formula & case & functional & remark & transition level above valence band of Si0.5Ge0.5 (0/-1) [eV] \\
\hline
a Ge dangling bond (backed by two Si and one Ge) near the interface of SiO2 on relaxed Si0.5Ge0.5(001) & 0.5 Å into the Si0.5Ge0.5 from interface 2 & HSE & one site in one model; this method failed its lab check on Si and SiC & 0.14 \\